compound & method & electronic density of states near the Fermi level (within about 0.2 eV) [states/eV per atom] \\
\hline
CeMg2Si2-type As$_2$BaPd$_2$ & r²SCAN & 0.349 \\